DFT results

Formula & Space group & Case & Method & Result \\
\hline
NbV3O8 & Cmmm & transition: Curie & HSE06 fit to orders & T$_{C}$^MFA (HSE06 total-energy mapping) 87 K; Weiss temperature θ from exchange constants fitted to HSE06 spin-configuration energies 68 K \\
CaMn2SnO6 & R3 & transition: Curie & HSE06 fit to orders & T$_{C}$^MFA (HSE06 total-energy mapping) 235 K; Weiss temperature θ from exchange constants fitted to HSE06 spin-configuration energies 208 K; magnon bandwidth W from a fit to HSE06 energies of magnetic configurations 65 meV; spin-wave stiffness constant from a fit to HSE06 energies of magnetic configurations 63 meV Å² \\